First-principles data

Calculations on Si on In's site next to interstitial O in bixbyite In2O3 [Ia-3] (charge +2, C1 symmetry, local vibrational mode: the highest of 5, mainly a stretch of O-O) with PBEsol at r2SCAN's lattice (remark: its lab check passed, but had no case like this) yield a wave number within the harmonic approximation of 967 cm-1. Calculations on the band of the symmetric Mo-O stretch of O bonded to Mo and Zn (one mode per cell) at the reacting site after the step O-H* + MoO2Cl2 → O-MoO2Cl* + HCl on hydroxylated (0001)-oriented wurtzite ZnO surface with 5.6 × 10¹⁴ bridging OH/cm² (simulation cell of 1.1 nm²) with r2SCAN+rVV10 (remark: such values missed their lab check in r2SCAN+rVV10; the slab has an unscreened polarization field; the product may have lower forms) yield a wave number (harmonic) of 848 cm-1 and a harmonic vibrational frequency upon H-to-D isotopic substitution of 851 cm-1. With rev-vdW-DF2, we obtain for the band of the wag of CH2 bonded to two C (one mode per cell) at the reacting site after the step N-H* + Si(nPr)(OMe)3 → N-Si(nPr)(OMe)2* + MeOH on β-Si3N4(0001) (NH2: 6.0 nm⁻², NH: 6.0 nm⁻²) (simulation cell of 1.5 nm²) (remark: such values missed their lab check in r2SCAN+rVV10; the product may have lower forms) a wave number (harmonic) of 1318 cm-1. Calculations on the band of the Si-O stretch of O bonded to Hf and Si (mixed with the Hf-O stretch of O bonded to Hf and Si; one mode per cell) at the reacting site before the step O-HfI3* + H2O → O-HfI2(OH)* + HI (earlier: HfI4 binds at O-H and loses I as HI) on (101) surface of α-cristobalite SiO2 with 4.9 Q³ silanols/nm² (simulation cell of 1.6 nm²) with r2SCAN+rVV10 (remark: such values missed their lab check in r2SCAN+rVV10) yield a wave number (harmonic) of 1018 cm-1 and a harmonic vibrational frequency upon H-to-D isotopic substitution of 1019 cm-1. With r²SCAN, we obtain for Ga on Si's site next to Mg on Si's site in 4H-SiC [P63mc] (4H polytype, charge 0, Cs symmetry, local vibrational mode: the 2nd highest of 3, mostly of atoms other than the defect's Mg, in a phonon gap) (remark: its lab check passed, but had no case like this) a wave number within the harmonic approximation of 652 cm-1 and an ω_harm (²⁶Mg substituted for ²⁴Mg at the defect Mg) of 652 cm-1. With r²SCAN, we obtain for Sb on Si's site next to interstitial O in zinc-blende SiGe [F-43m] (an ordered alloy, charge -1, Cs symmetry, local vibrational mode: the 4th highest of 8, mostly of atoms other than the defect's O) a wave number within the harmonic approximation of 433 cm-1 and a ¹⁸O-labelled mode wavenumber in the harmonic approximation (label replacing the ¹⁶O of the defect) of 432 cm-1. With GGA-PBEsol, we obtain for the band of the Ru-O stretch of O bonded to three Ru and Ti (the higher in wavenumber of 2 such; one mode per cell) at the reacting site after the step Ti(NMe2)4 → Ti(NMe2)3* + NMe2* on Ru(0001)-(2×2)-O (hcp hollow, 1/4 ML) (simulation cell of 1.0 nm²) (remark: such values missed their lab check in r2SCAN+rVV10; the product may have lower forms) a wave number (harmonic) of 468 cm-1. Calculations on Fe(Ga)-Be(i) in wurtzite GaN (charge 0, Cs symmetry, local vibrational mode: the 2nd highest of 4 found about its light atoms) with r²SCAN (remark: may lie within the host's longitudinal optical band) yield a wave number within the harmonic approximation of 773 cm-1.